DFT results

layer of atomic N on the Si/Ti-terminated C54-TiSi2(131) surface, axes a < b < c, 9.5 N atoms/nm² by BEEF-vdW on rescaled rev-vdW-DF2 geometries (remark: the same calculation in rev-vdW-DF2 missed its lab check on pure metals; the layer reconstructs the surface, and other reconstructions may be lower) -> mean adsorption energy per adsorbed N atom with respect to gaseous NH₃ minus 3/2 H₂, negative = exothermic -0.17 eV